Computed values

At the r2SCAN+rVV10 level, Ag2CrO2 (P-3m1, #164) shows a theoretical density of 7.74 g/cm3, an energy relative to the most stable decomposition products of 8 meV atom⁻¹, a cohesive energy (E_coh) of 4.51 eV per atom and a D(E_F) of 0.35 per eV per atom.